Simulation summary

RhPd₄Zn₅ (P4/mmm, No. 123) (+1% uniaxial deformation along [001]) was studied in MACE-MPA-0 (machine-learned potential), where its mean atomic volume equals 14.3 Å³ per atom.

Within rigid-ion Morse (force field), Mg₂TiO₄ (Imma, No. 74) (-1.6% isotropic strain within the (010) plane) is found to have a mean atomic volume of 10.7 Å³ per atom.

Sn₂Mn₃S₃Se₂ (R3m, No. 160) was studied in PET-OMat-S (machine-learned potential), where its mean atomic volume equals 27.7 Å³ per atom.

Within SevenNet-0 (machine-learned potential), In2AsSb (P4/nmm) (started as P4/nmm) is found to have a mean atomic volume of 27.8 Å³ per atom.

GaAlNAs (P3m1, No. 156) was studied in PET-MAD-S 1.6 (machine-learned potential), where its mean atomic volume equals 16.5 Å³ per atom.

Within DFT (LDA), VNO2F6 (Cmmm) (at 0.5 GPa) (remark: doubtful: it relaxed to a cell whose proportions differ from the given one's by over 8%) is found to have a mean atomic volume of 10.3 Å³ per atom.

ZrTaNb₆ (Amm2, No. 38) was studied in PET-OMAD-S (machine-learned potential), where its mean atomic volume equals 18.0 Å³ per atom.

CdRuNi2C (P4/mmm) was studied in DFT-r2SCAN, where its mean atomic volume equals 12.0 Å³ per atom.